Computed values

A (100)-oriented surface of Mg2CdS2Se in #36 (12.3 Å thick layer) was studied in r2SCAN+D4, where its ionization energy equals 6.43 eV.
Within r2SCAN+SOC, a (100)-oriented surface of BaCaLa in #129 (5.9 Å thick layer) is found to have a surface energy of 0.54 J/m².
Within DFT (LDA), PtCoGe in #156 is found to have a density of states within about 0.2 eV of the Fermi level of 0.751 states/eV per atom and a largest spin moment on one atom of 0.000 μB.
Within DFT-HSE06, the (11-20) surface of HgZn2S3 in P3m1 (7.8 Å film) is found to have a calculated smallest direct gap of 2.621 eV.
A (11-20)-oriented surface of MgZn2SSe2 in #156 (4.0 Å thick layer) was studied in DFT-r2SCAN, where its surface energy equals 0.38 J/m².
A neutral selenium-on-tellurium antisite (SeTe) (site 1 of 2) in In3GaTe2Se2 in #160 (supercell size: 32 atoms) was studied in r2SCAN+D3(BJ), where its mean outward shift of the defect site's first shell of neighbours equals -0.054 Å and its largest shift of a host atom equals 0.054 Å.
The (001) surface of Zr3Se4 in C2/m (11.8 Å film) was studied in r2SCAN+SOC (remark: doubtful: it includes the strain energy of another functional's geometry), where its surface energy equals 1.28 J/m².
W substituting for Ti in perovskite YTiO3 in Pnma (1 in 8) was studied in DFT-r2SCAN, where its substitution energy equals 5.00 eV.
Pt5SnP in #123 was studied in HSE03, where its density of states within about 0.4 eV of the Fermi level equals 0.298 states/eV per atom.
A (100)-oriented surface of SmCoSb2 in #129 (8.6 Å thick layer) was studied in DFT-PBEsol, where its magnetic moment equals 1.44 μB per atom.
Within DFT-HSE06, a (11-20)-oriented surface of FePt2Au in #166 (5.5 Å thick layer) (remark: doubtful: it includes the strain energy of another functional's geometry) is found to have a surface energy of 1.63 J/m².
Within DFT-PBEsol, BaSrSnTiO6 in #216 is found to have an elastic Debye temperature of 566.7 K.
Within OFR2, Rh2ZnGe in #225 is found to have a calculated band gap of 0.00 eV.
The neutral niobium vacancy (VNb) (site 3 of 3) in Nb5TiC6 in #12 (supercell size: 36 atoms) was studied in BEEF-vdW, where its density of states within about 0.4 eV of the Fermi level equals 0.310 states/eV per atom.
A phosphorus dopant on a nitrogen site (PN) in YZr4N4 in #87 (1 out of 16) was studied in DFT-PBEsol, where its substitution energy equals 2.53 eV.
Within DFT-PBEsol, V2W5 in C2/m (remark: without LO-TO splitting) is found to have a highest zone-center phonon of 309 cm⁻¹.